DFT results

Compound, Symmetry, System, Theory, Highest principal lattice thermal conductivity (LTC) at 300 K from an r2SCAN phonon BTE calculation [W/m-K], "Isotropic average of the lattice thermal conductivity tensor at 300 K without isotopic disorder (phonon Boltzmann equation, r2SCAN meta-GGA) [W/m-K]", "Four-phonon contribution to the total scattering rate of heat-carrying phonons at 300 K (BTE, r2SCAN) [%]", "Phonon mean free path at 50% cumulative lattice thermal conductivity at 300 K (BTE, r2SCAN) [nm]", r2SCAN-BTE κl ∥ a at 300 K [W/m-K], κph(300 K) parallel to b from the Peierls–Boltzmann equation at the r²SCAN level [W/m-K]
Ag2MgGeTe4, I-42m, temperature: 300, DFT-r2SCAN, 1.25, 1.14, 25.7, 26.0, 1.25, 1.25